formula & space group & functional & remark & E$_{form}$ [eV/atom] & experimental value \\
\hline
TaNbCu3Ru3 & No. 99 & r2SCAN & - & -0.05 & - \\
Sr$_{2}$Sc$_{2}$InGa & Imma & r2SCAN & - & -0.46 & - \\
WAu$_{5}$ & R32 & PBEsol & - & 0.34 & - \\
V$_{3}$MoS$_{5}$Se$_{3}$ & P3m1 & rVV10 & - & -0.85 & - \\
MgAu2Al & P63/mmc & SOGGA & - & -0.51 & - \\
InAlAsP & Pmmn & r²SCAN-L & doubtful: it includes the strain energy of another functional's geometry & -0.18 & - \\
InPS3 & Cmc21 & r²SCAN+rVV10 & doubtful: it includes the strain energy of another functional's geometry & -0.42 & - \\
KSePTe & Cc & AM05 & doubtful: it includes the strain energy of another functional's geometry & -0.39 & - \\
TaV$_{3}$CN & Cm & HSE06 & doubtful: it includes the strain energy of another functional's geometry & -0.79 & - \\
MgHf2C & P63/mmc & r2SCAN & - & -0.56 & - \\
Ti$_{2}$TaNbRu$_{4}$ & P4/mmm & rev-vdW-DF2 & - & -0.50 & - \\
Ga5AlSb5As & P3m1 & PET-MAD-S 1.6 (machine-learned potential) & - & -0.26 & - \\
In$_{2}$AlGaN$_{3}$Sb & Cm & TPSS & doubtful: it includes the strain energy of another functional's geometry & -0.05 & - \\
MgAu2ZnGa & P3m1 & optB88-vdW & doubtful: it includes the strain energy of another functional's geometry & -0.35 & - \\
Ti$_{2}$MoSn & Ama2 & OFR2 & doubtful: it includes the strain energy of another functional's geometry & -0.26 & - \\
BaSrCoPdN & Imma & HSE06 & - & -0.34 & - \\
RbNaZrF$_{6}$ & P312 & LDA & - & -3.80 & - \\
Ca$_{3}$Al$_{4}$Zn$_{2}$ & P$\bar{6}$2m & MACE-MPA-0 (machine-learned potential) & - & -0.27 & - \\
ZnTlAsSe & R3m & r²SCAN-L & - & -0.27 & - \\
ZnSe & P4$_{2}$/mnm & LDA & - & -0.62 & ZnSe (F-43m): formation enthalpy -163 kJ/mol (298 K) \\
Ca$_{2}$Rh$_{2}$Mg & Immm & PBEsol & - & -0.36 & - \\
ScBiAs2O8 & Pnc2 & r2SCAN & - & -1.88 & - \\
Nb$_{4}$AuC$_{2}$S & P$\bar{6}$m2 & r2SCAN & - & -0.75 & - \\
TiAu$_{2}$ & I4/mmm & vdW-DF-cx & - & -0.45 & - \\